First-principles data

r2SCAN+D3(BJ) run on Nb3VS10 (space group Pm) finished: density ρ = 3.449 g cm⁻³, average distance from each atom to its closest neighbor = 2.240 Å, unit-cell edge length a = 7.805 Å, b lattice parameter = 4.650 Å, c-axis lattice parameter = 8.630 Å, cell angle beta (conventional cell) = 91.40 °
PBEsol run on AgInCdSiSe4 (space group I-4) finished: density ρ = 5.030 g cm⁻³, average distance from each atom to its closest neighbor = 2.622 Å, unit-cell edge length a = 6.074 Å, c-axis lattice parameter = 12.15 Å, average distance from the In site to its 4 nearest neighbors = 2.619 Å
r²SCAN run on LaAu4In2 (space group I4/mmm) finished: density ρ = 12.95 g cm⁻³, average distance from each atom to its closest neighbor = 2.865 Å, unit-cell edge length a = 7.192 Å, c-axis lattice parameter = 5.734 Å, average distance from the La site to its 4 nearest neighbors = 3.103 Å
r²SCAN run on ordered In0.5Al2.5PBi2 (space group Cm) finished: density ρ = 5.537 g cm⁻³, average distance from each atom to its closest neighbor = 2.551 Å, unit-cell edge length a = 18.88 Å, b lattice parameter = 4.316 Å, c-axis lattice parameter = 8.693 Å, cell angle beta (conventional cell) = 103.7 °
r²SCAN run on Au9AlSn2 (space group P4/mmm) finished: density ρ = 15.37 g cm⁻³, average distance from each atom to its closest neighbor = 2.891 Å, unit-cell edge length a = 4.169 Å, c-axis lattice parameter = 12.66 Å, average distance from the Au site to its 12 nearest neighbors = 2.961 Å
r²SCAN run on In4NP2As (space group P3m1) finished: density ρ = 5.343 g cm⁻³, average distance from each atom to its closest neighbor = 2.425 Å, unit-cell edge length a = 4.052 Å, c-axis lattice parameter = 13.34 Å, mean first-shell distance at the In site = 2.487 Å
r2SCAN+rVV10 run on PbGeBr4 (space group P2/m) finished: density ρ = 5.178 g cm⁻³, average distance from each atom to its closest neighbor = 2.866 Å, unit-cell edge length a = 6.326 Å, b lattice parameter = 4.155 Å, c-axis lattice parameter = 7.315 Å, cell angle beta (conventional cell) = 90.71 °
r²SCAN run on Rh3PtAl4 (space group R-3m) finished: density ρ = 9.405 g cm⁻³, average distance from each atom to its closest neighbor = 2.574 Å, unit-cell edge length a = 4.242 Å, c-axis lattice parameter = 20.79 Å, mean first-shell distance at the Rh site = 2.728 Å
r2SCAN+D3(BJ) run on rhodium dioxide (space group R-3m) finished: density ρ = 6.533 g cm⁻³, average distance from each atom to its closest neighbor = 1.990 Å, unit-cell edge length a = 3.053 Å, c-axis lattice parameter = 12.74 Å, average distance from the Rh site to its 6 nearest neighbors = 1.990 Å [experiment: RhO2 (P42/mnm): density = 7.2 g/cm³]
r²SCAN run on Ti2Mo2AgCu5 (space group P4mm) finished: density ρ = 8.414 g cm⁻³, average distance from each atom to its closest neighbor = 2.588 Å, unit-cell edge length a = 3.174 Å, c-axis lattice parameter = 13.97 Å, mean first-shell distance at the Mo site = 2.809 Å
r²SCAN run on La3NiO (space group Pm-3m) finished: density ρ = 6.722 g cm⁻³, average distance from each atom to its closest neighbor = 2.681 Å, unit-cell edge length a = 4.951 Å, average distance from the Ni site to its 12 nearest neighbors = 3.501 Å
PBEsol run on Sn2SSeTe2 (space group P1) finished: density ρ = 5.453 g cm⁻³, average distance from each atom to its closest neighbor = 2.612 Å, unit-cell edge length a = 7.903 Å, b lattice parameter = 7.912 Å, c-axis lattice parameter = 12.91 Å
PBEsol run on MoCoFe2 (space group P4/mmm) finished: density ρ = 9.818 g cm⁻³, average distance from each atom to its closest neighbor = 2.516 Å, unit-cell edge length a = 3.562 Å, c-axis lattice parameter = 3.554 Å, average distance from the Fe site to its 12 nearest neighbors = 2.517 Å
r²SCAN run on Hf2CrAg (space group P4/mmm) finished: density ρ = 11.98 g cm⁻³, average distance from each atom to its closest neighbor = 2.796 Å, unit-cell edge length a = 3.204 Å, c-axis lattice parameter = 6.975 Å, average distance from the Hf site to its 13 nearest neighbors = 2.982 Å
PBEsol run on Eu2Zn7Al (space group P-4m2) finished: density ρ = 7.062 g cm⁻³, average distance from each atom to its closest neighbor = 2.634 Å, average distance from the Eu site to its 16 nearest neighbors = 3.289 Å
r²SCAN run on Au2CuPd7Sn2 (space group Cm) finished: density ρ = 12.54 g cm⁻³, average distance from each atom to its closest neighbor = 2.717 Å, unit-cell edge length a = 8.038 Å, b lattice parameter = 7.910 Å, c-axis lattice parameter = 6.326 Å, cell angle beta (conventional cell) = 108.6 °